First-principles data

Q: What does PBEsol+DMFT give for Sr2CuFeO3Se in #129?
A: The largest long-lived d-shell local moment in the paramagnetic state is 4.661 μB and the largest instantaneous d-electron local moment is 4.693 μB.

Q: What does PBEsol+DMFT give for MnAlCl6 in #12?
A: The largest long-lived d-shell local moment in the paramagnetic state is 4.051 μB and the largest instantaneous d-electron local moment is 4.139 μB.

Q: What does PBEsol+DMFT give for Ru3Al2Si in #65 (+1.5% biaxial strain parallel to (100))?
A: The largest long-lived d-shell local moment in the paramagnetic state is 0.122 μB, the largest instantaneous d-electron local moment is 1.413 μB and the QP mass enhancement is 1.152.

Q: What does PBEsol+DMFT give for W2Nb2C3 in #12?
A: The largest long-lived d-shell local moment in the paramagnetic state is 0.030 μB, the largest instantaneous d-electron local moment is 1.677 μB and the QP mass enhancement is 1.036.

Task: estimate the PBEsol+DMFT result for TiAgGa in #194 (+1% biaxial strain parallel to (0001)).
Answer: largest long-lived d-shell local moment in the paramagnetic state 0.419 μB, largest instantaneous d-electron local moment 1.716 μB and QP mass enhancement 1.344

Q: What does PBEsol+DMFT give for Ta6FeP2 in #189?
A: The largest long-lived d-shell local moment in the paramagnetic state is 0.187 μB, the largest instantaneous d-electron local moment is 1.731 μB and the QP mass enhancement is 1.060.

Q: What does PBEsol+DMFT give for MnMo7 in #123 (+1.6% biaxial strain parallel to (100))?
A: The largest long-lived d-shell local moment in the paramagnetic state is 1.693 μB, the largest instantaneous d-electron local moment is 2.576 μB and the QP mass enhancement is 1.997.

Q: What does PBEsol+DMFT give for Ti3VO8 in #71 (-0.75% biaxial strain parallel to (100))?
A: The largest long-lived d-shell local moment in the paramagnetic state is 0.976 μB and the largest instantaneous d-electron local moment is 1.544 μB.

Task: estimate the PBEsol+DMFT result for Hg3Mn4S3Te4 in R3m (on the lattice of Hg3Zn4S3Te4).
Answer: largest long-lived d-shell local moment in the paramagnetic state 4.503 μB and largest instantaneous d-electron local moment 4.547 μB

Task: estimate the PBEsol+DMFT result for CrIr in #123.
Answer: largest long-lived d-shell local moment in the paramagnetic state 0.557 μB, largest instantaneous d-electron local moment 2.126 μB and QP mass enhancement 1.470

Task: estimate the PBEsol+DMFT result for Fe2MnPd in #225 (under 20 GPa).
Answer: largest long-lived d-shell local moment in the paramagnetic state 2.191 μB and largest instantaneous d-electron local moment 2.850 μB

Q: What does PBEsol+DMFT give for V in #229 (uniaxial [111] strain of +2.25%)?
A: The largest long-lived d-shell local moment in the paramagnetic state is 0.328 μB, the largest instantaneous d-electron local moment is 1.929 μB and the QP mass enhancement is 1.345.

Q: What does PBEsol+DMFT give for Ta2V2Si4As3P in #107?
A: The largest long-lived d-shell local moment in the paramagnetic state is 0.097 μB, the largest instantaneous d-electron local moment is 1.794 μB and the QP mass enhancement is 1.103.

Task: estimate the PBEsol+DMFT result for CoNiC2 in #6.
Answer: largest long-lived d-shell local moment in the paramagnetic state 0.369 μB, largest instantaneous d-electron local moment 1.471 μB and QP mass enhancement 1.630

Q: What does PBEsol+DMFT give for Co7Ir in #139?
A: The largest long-lived d-shell local moment in the paramagnetic state is 1.144 μB, the largest instantaneous d-electron local moment is 1.728 μB and the QP mass enhancement is 3.442.

Q: What does PBEsol+DMFT give for 1T-TiTe2 (uniaxial [11-20] strain of +0.5%)?
A: The largest long-lived d-shell local moment in the paramagnetic state is 0.111 μB, the largest instantaneous d-electron local moment is 1.545 μB and the QP mass enhancement is 1.149.

Q: What does PBEsol+DMFT give for Co5NiCu in #107?
A: The largest long-lived d-shell local moment in the paramagnetic state is 1.067 μB, the largest instantaneous d-electron local moment is 1.660 μB and the QP mass enhancement is 2.368.

Task: estimate the PBEsol+DMFT result for MoVSeTe3 in #156.
Answer: largest long-lived d-shell local moment in the paramagnetic state 0.820 μB, largest instantaneous d-electron local moment 2.010 μB and QP mass enhancement 1.780

Q: What does PBEsol+DMFT give for V2Fe3Al in P4/mmm?
A: The largest long-lived d-shell local moment in the paramagnetic state is 0.686 μB, the largest instantaneous d-electron local moment is 1.828 μB and the QP mass enhancement is 1.658.

Task: estimate the PBEsol+DMFT result for Rh5Ni3 in I-4m2 (on the lattice of Co5Ni3).
Answer: largest long-lived d-shell local moment in the paramagnetic state 0.174 μB, largest instantaneous d-electron local moment 1.258 μB and QP mass enhancement 1.363

Q: What does PBEsol+DMFT give for Rh2CoPb in I4/mmm?
A: The largest long-lived d-shell local moment in the paramagnetic state is 1.828 μB and the largest instantaneous d-electron local moment is 1.973 μB.

Q: What does PBEsol+DMFT give for T-phase BiFeO3?
A: The largest long-lived d-shell local moment in the paramagnetic state is 4.662 μB and the largest instantaneous d-electron local moment is 4.694 μB.

Task: estimate the PBEsol+DMFT result for Co4CuRuAl2 in Cmmm.
Answer: largest long-lived d-shell local moment in the paramagnetic state 0.460 μB, largest instantaneous d-electron local moment 1.521 μB and QP mass enhancement 1.734

Q: What does PBEsol+DMFT give for K2MnGeF6 in #148 (+2% biaxial (0001) strain at constant perpendicular cell length)?
A: The largest long-lived d-shell local moment in the paramagnetic state is 4.913 μB and the largest instantaneous d-electron local moment is 4.922 μB.